Q: What does r2SCAN give for AlMgGa2Zn4 in C2/m (superlattice with 2/2 periodicity)?
A: The volume is 16.0 Å³ per atom.